rev-vdW-DF2 predicts that ordered Hf0.25Zr0.25Ti0.5Te2 (space group #12) has an energy of mixing from ZrTiTe4 and HfTiTe4 in the P2/m structure of 0.090 meV/atom.